Relaxed structures from a DFT study of W on Si's site at the C core of the Lomer edge dislocation in SiC (F-43m)

They can include metastable forms and reference structures, such as a clean host or a free molecule. Learned potentials proposed many of the starting structures, and made any amorphous part.

The defect in the dipole's cell (C280Si279W, charge +1, net moment 1 μB), relaxed in r2SCAN:
560
Lattice="15.3561 -15.482 -1.5404 15.3562 15.482 1.5401 0 0 12.3218" pbc="T T T"
Si 15.318 -13.819 0
C 13.92 -12.65 0
C 16.969 -12.726 0
Si 15.745 -9.398 0
Si 18.822 -9.449 -0.001
Si 12.737 -9.318 0
Si 9.729 -9.205 0
C 20.428 -8.36 -0.001
C 14.276 -8.265 0
C 17.312 -8.307 0
C 8.187 -8.194 0
C 11.27 -8.207 0
Si 6.65 -5.161 0
Si 9.725 -5.161 0
Si 12.732 -5.072 0
Si 15.725 -4.991 0
Si 18.806 -4.954 -0.001
Si 21.925 -4.919 -0.001
Si 25.163 -4.919 -0.001
C 8.187 -4.176 0
C 5.179 -4.058 0
C 11.196 -4.058 0
C 14.162 -3.906 0
C 17.209 -3.861 0
C 20.33 -3.793 0.001
C 23.544 -3.756 0.017
C 26.757 -3.793 0.001
Si 7.038 -1.04 0
Si 9.337 -1.04 0
Si 4.179 -0.678 0
Si 12.196 -0.678 0
Si 1.131 -0.583 0
Si 15.244 -0.583 -0.001
Si 18.34 -0.511 -0.003
Si 28.747 -0.51 -0.003
Si 21.5 -0.326 -0.018
Si 25.587 -0.326 -0.018
C 15.071 -14.905 1.541
Si 14.075 -11.561 1.541
Si 17.122 -11.634 1.54
C 18.758 -10.564 1.54
C 15.664 -10.49 1.54
C 12.678 -10.374 1.54
Si 8.187 -7.182 1.54
Si 11.271 -7.186 1.54
Si 14.284 -7.197 1.54
Si 17.318 -7.197 1.54
Si 20.42 -7.221 1.54
C 6.641 -6.176 1.54
C 9.734 -6.176 1.54
C 12.777 -6.118 1.54
C 15.785 -6.083 1.54
C 18.862 -6.079 1.54
C 21.979 -6.054 1.54
Si 8.187 -3.174 1.54
Si 5.252 -3.017 1.54
Si 11.122 -3.017 1.54
Si 14.035 -2.822 1.54
Si 17.08 -2.76 1.54
Si 20.21 -2.668 1.54
Si 26.877 -2.668 1.54
W 23.544 -2.439 1.54
C 6.772 -2.048 1.54
C 9.603 -2.048 1.54
C 3.931 -1.758 1.54
C 12.443 -1.758 1.54
C 15.458 -1.67 1.54
C 18.54 -1.608 1.54
C 28.547 -1.608 1.54
C 21.679 -1.421 1.541
C 25.408 -1.421 1.54
Si 6.234 1.433 1.54
Si 10.141 1.433 1.54
Si 3.048 1.596 1.54
Si 13.326 1.596 1.54
Si 16.413 1.663 1.54
Si 19.429 1.77 1.54
Si 27.658 1.77 1.54
Si 22.255 2.093 1.54
Si 24.833 2.093 1.54
C 8.187 2.407 1.54
C 4.779 2.654 1.54
C 11.596 2.654 1.54
C 14.762 2.756 1.54
C 17.811 2.832 1.54
C 20.7 3.05 1.54
C 26.388 3.05 1.54
C 23.544 3.326 1.54
Si 6.619 5.937 1.54
Si 9.755 5.937 1.54
Si 12.909 6.033 1.539
Si 15.986 6.084 1.54
Si 18.994 6.164 1.54
Si 22.002 6.277 1.54
C 8.187 7.105 1.54
C 11.303 7.122 1.539
C 14.419 7.175 1.54
C 17.455 7.217 1.54
C 20.46 7.275 1.54
Si 18.999 10.41 1.54
Si 12.925 10.527 1.539
Si 16.005 10.491 1.54
C 14.521 11.621 1.54
C 17.569 11.575 1.54
Si 15.317 -13.819 3.082
C 16.968 -12.726 3.081
C 13.919 -12.65 3.082
Si 15.745 -9.398 3.081
Si 18.822 -9.449 3.081
Si 12.737 -9.318 3.081
Si 9.729 -9.205 3.081
C 20.428 -8.36 3.082
C 14.276 -8.265 3.081
C 17.312 -8.307 3.081
C 8.187 -8.194 3.081
C 11.27 -8.207 3.081
Si 6.65 -5.161 3.08
Si 9.725 -5.161 3.08
Si 12.732 -5.072 3.081
Si 15.725 -4.991 3.081
Si 18.806 -4.954 3.081
Si 21.925 -4.919 3.082
Si 25.163 -4.919 3.082
C 8.187 -4.176 3.08
C 5.179 -4.058 3.08
C 11.196 -4.058 3.08
C 14.162 -3.906 3.08
C 17.209 -3.861 3.08
C 20.33 -3.793 3.079
C 23.543 -3.756 3.064
C 26.757 -3.793 3.079
Si 7.038 -1.039 3.081
Si 9.337 -1.04 3.081
Si 4.179 -0.678 3.081
Si 12.196 -0.678 3.081
Si 1.131 -0.583 3.081
Si 15.244 -0.583 3.081
Si 18.34 -0.511 3.084
Si 28.747 -0.51 3.083
Si 21.5 -0.326 3.098
Si 25.587 -0.326 3.098
C 5.896 0.377 3.08
C 10.478 0.376 3.081
C 2.799 0.514 3.081
C 13.575 0.514 3.081
C 16.66 0.577 3.081
C 19.743 0.685 3.087
C 27.344 0.685 3.087
C 22.722 1.07 3.08
C 24.365 1.07 3.08
Si 8.187 3.572 3.081
Si 4.905 3.757 3.081
Si 11.47 3.757 3.081
Si 14.609 3.848 3.081
Si 17.656 3.92 3.081
Si 20.608 4.103 3.081
Si 26.479 4.104 3.081
Si 23.544 4.292 3.081
C 6.595 4.78 3.081
C 9.779 4.78 3.081
C 12.973 4.918 3.081
C 16.067 4.992 3.081
C 19.053 5.108 3.081
C 22.013 5.271 3.081
C 25.074 5.271 3.08
Si 8.187 8.257 3.081
Si 11.311 8.261 3.081
Si 14.413 8.285 3.081
Si 17.447 8.285 3.08
Si 20.46 8.296 3.08
C 9.752 9.428 3.081
C 12.869 9.403 3.081
C 15.946 9.398 3.081
C 18.954 9.364 3.08
Si 14.651 12.722 3.08
Si 17.696 12.66 3.08
C 16.273 13.812 3.08
C 15.066 -14.907 4.621
Si 14.075 -11.562 4.622
Si 17.122 -11.634 4.621
C 18.758 -10.564 4.622
C 15.664 -10.49 4.621
C 12.678 -10.374 4.621
Si 8.187 -7.181 4.621
Si 11.272 -7.185 4.621
Si 14.285 -7.196 4.621
Si 17.32 -7.196 4.621
Si 20.424 -7.216 4.623
Si 23.543 -7.219 4.621
C 6.641 -6.176 4.621
C 9.734 -6.176 4.621
C 12.777 -6.118 4.621
C 15.786 -6.083 4.621
C 18.864 -6.078 4.621
C 21.981 -6.047 4.625
Si 8.187 -3.174 4.621
Si 5.251 -3.016 4.621
Si 11.123 -3.016 4.621
Si 14.038 -2.822 4.621
Si 17.091 -2.759 4.621
Si 20.247 -2.667 4.622
Si 26.84 -2.667 4.622
Si 23.544 -2.49 4.63
C 6.771 -2.048 4.621
C 9.603 -2.048 4.621
C 3.929 -1.759 4.621
C 12.445 -1.758 4.621
C 15.463 -1.671 4.621
C 18.557 -1.611 4.62
C 28.53 -1.611 4.62
C 21.763 -1.472 4.618
C 25.324 -1.472 4.618
Si 6.233 1.433 4.621
Si 10.141 1.433 4.621
Si 3.048 1.596 4.621
Si 13.327 1.596 4.621
Si 16.414 1.663 4.622
Si 19.43 1.769 4.627
Si 27.657 1.769 4.627
Si 22.254 2.092 4.623
Si 24.833 2.092 4.623
C 8.187 2.407 4.621
C 4.778 2.654 4.621
C 11.596 2.654 4.621
C 14.763 2.756 4.621
C 17.811 2.832 4.623
C 20.7 3.05 4.621
C 26.387 3.05 4.621
C 23.544 3.325 4.621
Si 6.619 5.937 4.621
Si 9.755 5.937 4.621
Si 12.909 6.033 4.622
Si 15.986 6.084 4.621
Si 18.994 6.164 4.621
Si 22.002 6.277 4.621
C 8.187 7.105 4.621
C 11.303 7.122 4.622
C 14.419 7.175 4.621
C 17.455 7.217 4.621
C 20.461 7.275 4.621
Si 18.999 10.41 4.621
Si 12.925 10.527 4.622
Si 16.005 10.491 4.621
C 14.521 11.621 4.62
C 17.569 11.575 4.621
C 23.543 -3.69 6.147
Si 15.314 -13.82 6.161
C 13.916 -12.652 6.161
C 16.967 -12.727 6.161
Si 15.746 -9.397 6.161
Si 18.824 -9.447 6.162
Si 12.737 -9.318 6.161
Si 9.729 -9.204 6.161
C 20.43 -8.357 6.163
C 14.276 -8.265 6.161
C 17.313 -8.306 6.161
C 8.187 -8.194 6.161
C 11.27 -8.206 6.161
Si 6.649 -5.161 6.161
Si 9.725 -5.161 6.161
Si 12.733 -5.072 6.161
Si 15.729 -4.99 6.161
Si 18.815 -4.951 6.161
Si 21.958 -4.882 6.159
Si 25.129 -4.882 6.159
C 8.187 -4.176 6.161
C 5.178 -4.058 6.161
C 11.197 -4.058 6.161
C 14.164 -3.906 6.161
C 17.214 -3.861 6.161
C 20.337 -3.791 6.16
C 26.75 -3.791 6.16
Si 7.038 -1.039 6.161
Si 9.337 -1.04 6.161
Si 4.177 -0.678 6.161
Si 12.197 -0.678 6.161
Si 1.127 -0.584 6.161
Si 15.248 -0.584 6.161
Si 18.351 -0.514 6.162
Si 28.736 -0.514 6.162
Si 21.543 -0.354 6.166
Si 25.545 -0.355 6.166
C 5.896 0.376 6.161
C 10.479 0.376 6.161
C 2.798 0.514 6.161
C 13.577 0.514 6.161
C 16.664 0.575 6.161
C 19.759 0.674 6.162
C 27.329 0.674 6.161
C 22.725 1.07 6.161
C 24.362 1.07 6.161
Si 8.187 3.572 6.162
Si 4.905 3.758 6.162
Si 11.469 3.757 6.162
Si 14.609 3.848 6.162
Si 17.656 3.92 6.162
Si 20.608 4.104 6.162
Si 26.479 4.104 6.162
Si 23.544 4.292 6.162
C 6.595 4.78 6.162
C 9.779 4.78 6.162
C 12.973 4.918 6.162
C 16.067 4.992 6.162
C 19.053 5.108 6.161
C 22.013 5.271 6.161
C 25.074 5.271 6.161
Si 11.307 8.266 6.164
Si 14.411 8.286 6.162
Si 17.446 8.286 6.161
Si 20.459 8.297 6.161
C 9.749 9.435 6.165
C 12.867 9.404 6.162
C 15.945 9.399 6.161
C 18.954 9.364 6.161
Si 14.64 12.723 6.161
Si 17.692 12.66 6.161
C 16.267 13.811 6.161
C 15.066 -14.907 7.701
Si 14.075 -11.562 7.7
Si 17.122 -11.634 7.701
C 18.758 -10.564 7.701
C 15.665 -10.49 7.701
C 12.678 -10.374 7.701
Si 8.187 -7.181 7.701
Si 11.272 -7.185 7.701
Si 14.286 -7.196 7.701
Si 17.322 -7.194 7.701
Si 20.431 -7.206 7.701
Si 23.543 -7.21 7.701
C 6.64 -6.175 7.701
C 9.734 -6.175 7.701
C 12.778 -6.118 7.701
C 15.787 -6.083 7.701
C 18.866 -6.076 7.701
C 21.99 -6.033 7.701
Si 8.187 -3.174 7.701
Si 5.251 -3.017 7.701
Si 11.124 -3.016 7.701
Si 14.039 -2.822 7.701
Si 17.093 -2.759 7.701
Si 20.251 -2.666 7.701
Si 26.836 -2.666 7.701
Si 23.544 -2.521 7.701
C 6.771 -2.048 7.701
C 9.604 -2.048 7.701
C 3.929 -1.759 7.701
C 12.445 -1.759 7.701
C 15.464 -1.671 7.701
C 18.559 -1.612 7.701
C 28.528 -1.612 7.701
C 21.769 -1.478 7.701
C 25.318 -1.478 7.701
Si 6.233 1.433 7.701
Si 10.142 1.433 7.701
Si 3.047 1.596 7.701
Si 13.328 1.596 7.701
Si 16.417 1.661 7.701
Si 19.436 1.762 7.701
Si 27.651 1.762 7.701
Si 22.254 2.09 7.701
Si 24.833 2.09 7.701
C 8.187 2.407 7.701
C 4.778 2.654 7.701
C 11.596 2.653 7.701
C 14.764 2.755 7.701
C 17.815 2.83 7.701
C 20.7 3.049 7.701
C 26.387 3.049 7.701
C 23.544 3.325 7.701
Si 6.62 5.94 7.702
Si 9.754 5.94 7.702
Si 12.907 6.035 7.702
Si 15.985 6.085 7.701
Si 18.994 6.164 7.701
Si 22.002 6.278 7.701
C 8.187 7.109 7.702
C 11.301 7.125 7.703
C 14.418 7.176 7.702
C 17.454 7.217 7.701
C 20.46 7.276 7.701
Si 18.997 10.41 7.701
Si 12.916 10.531 7.702
Si 16.002 10.492 7.701
C 14.517 11.621 7.701
C 17.567 11.575 7.701
Si 15.317 -13.819 9.24
C 16.968 -12.726 9.241
C 13.92 -12.65 9.239
Si 15.746 -9.398 9.241
Si 18.824 -9.447 9.24
Si 12.737 -9.318 9.241
Si 9.729 -9.205 9.241
C 20.43 -8.357 9.239
C 14.276 -8.265 9.241
C 17.313 -8.306 9.241
C 8.187 -8.194 9.241
C 11.271 -8.207 9.241
Si 6.649 -5.161 9.241
Si 9.725 -5.161 9.241
Si 12.733 -5.072 9.241
Si 15.729 -4.99 9.241
Si 18.815 -4.951 9.241
Si 21.958 -4.882 9.243
Si 25.129 -4.882 9.243
C 8.187 -4.176 9.241
C 5.178 -4.058 9.241
C 11.197 -4.058 9.241
C 14.164 -3.906 9.241
C 17.214 -3.861 9.242
C 20.337 -3.791 9.242
C 26.75 -3.791 9.242
Si 7.038 -1.04 9.241
Si 9.337 -1.04 9.241
Si 4.177 -0.678 9.241
Si 12.197 -0.678 9.241
Si 1.127 -0.584 9.241
Si 15.248 -0.584 9.241
Si 18.351 -0.514 9.24
Si 28.736 -0.514 9.24
Si 21.543 -0.355 9.237
Si 25.545 -0.355 9.236
C 5.896 0.376 9.241
C 10.479 0.376 9.241
C 2.798 0.513 9.242
C 13.577 0.514 9.241
C 16.664 0.575 9.241
C 19.759 0.674 9.241
C 27.329 0.674 9.241
C 22.725 1.07 9.241
C 24.362 1.07 9.241
Si 8.187 3.573 9.241
Si 4.906 3.758 9.241
Si 11.469 3.758 9.241
Si 14.609 3.848 9.241
Si 17.656 3.92 9.24
Si 20.608 4.104 9.24
Si 26.479 4.104 9.24
Si 23.544 4.292 9.241
C 6.596 4.781 9.241
C 9.779 4.781 9.241
C 12.973 4.918 9.241
C 16.066 4.992 9.241
C 19.053 5.108 9.241
C 22.013 5.271 9.241
C 25.074 5.271 9.241
Si 11.3 8.275 9.241
Si 14.409 8.287 9.241
Si 17.445 8.286 9.241
Si 20.459 8.297 9.241
C 9.741 9.449 9.241
C 12.865 9.406 9.241
C 15.943 9.399 9.241
C 18.953 9.364 9.241
Si 14.638 12.723 9.241
Si 17.692 12.66 9.241
C 16.266 13.811 9.241
C 23.544 -3.69 9.255
C 15.071 -14.905 10.781
Si 14.075 -11.561 10.78
Si 17.122 -11.634 10.781
C 18.758 -10.564 10.781
C 15.665 -10.49 10.781
C 12.678 -10.374 10.781
Si 8.187 -7.181 10.782
Si 11.272 -7.186 10.781
Si 14.285 -7.197 10.781
Si 17.32 -7.196 10.781
Si 20.424 -7.216 10.779
Si 23.544 -7.219 10.781
C 6.641 -6.176 10.782
C 9.734 -6.176 10.782
C 12.777 -6.118 10.781
C 15.786 -6.083 10.781
C 18.864 -6.078 10.781
C 21.981 -6.047 10.777
Si 8.187 -3.174 10.782
Si 5.251 -3.016 10.782
Si 11.123 -3.017 10.782
Si 14.038 -2.822 10.781
Si 17.091 -2.759 10.781
Si 20.247 -2.667 10.78
Si 26.84 -2.667 10.78
Si 23.543 -2.49 10.772
C 6.771 -2.048 10.782
C 9.603 -2.048 10.782
C 3.929 -1.759 10.782
C 12.445 -1.759 10.782
C 15.463 -1.671 10.782
C 18.557 -1.611 10.783
C 28.53 -1.611 10.782
C 21.763 -1.472 10.784
C 25.325 -1.472 10.784
Si 6.234 1.433 10.781
Si 10.141 1.433 10.781
Si 3.048 1.596 10.781
Si 13.327 1.596 10.781
Si 16.414 1.663 10.78
Si 19.43 1.769 10.775
Si 27.657 1.769 10.775
Si 22.254 2.092 10.779
Si 24.833 2.092 10.779
C 8.187 2.407 10.781
C 4.779 2.654 10.781
C 11.596 2.653 10.781
C 14.763 2.755 10.781
C 17.811 2.832 10.78
C 20.7 3.05 10.781
C 26.387 3.05 10.781
C 23.544 3.325 10.781
Si 6.62 5.94 10.781
Si 9.754 5.94 10.781
Si 12.907 6.035 10.78
Si 15.985 6.084 10.781
Si 18.994 6.164 10.781
Si 22.002 6.277 10.781
C 8.187 7.109 10.781
C 11.301 7.125 10.779
C 14.418 7.176 10.781
C 17.455 7.217 10.781
C 20.46 7.275 10.781
Si 18.997 10.41 10.782
Si 12.916 10.531 10.781
Si 16.002 10.492 10.781
C 14.517 11.621 10.782
C 17.567 11.575 10.782
C 5.896 0.376 12.322
C 10.478 0.376 12.322
C 2.799 0.514 12.322
C 13.575 0.514 12.322
C 16.66 0.576 12.322
C 19.743 0.685 12.315
C 27.344 0.685 12.315
C 22.722 1.07 12.322
C 24.365 1.07 12.322
Si 8.187 3.572 12.321
Si 4.905 3.758 12.321
Si 11.469 3.758 12.321
Si 14.609 3.848 12.321
Si 17.656 3.92 12.321
Si 20.608 4.104 12.321
Si 26.479 4.104 12.321
Si 23.544 4.292 12.321
C 6.596 4.78 12.321
C 9.779 4.78 12.321
C 12.973 4.918 12.321
C 16.066 4.992 12.321
C 19.053 5.108 12.322
C 22.013 5.271 12.322
C 25.074 5.271 12.322
Si 11.307 8.266 12.319
Si 14.411 8.286 12.321
Si 17.446 8.285 12.322
Si 20.459 8.296 12.322
C 9.75 9.435 12.318
C 12.867 9.404 12.321
C 15.945 9.399 12.322
C 18.954 9.364 12.322
Si 14.64 12.723 12.321
Si 17.692 12.66 12.322
C 16.267 13.811 12.322
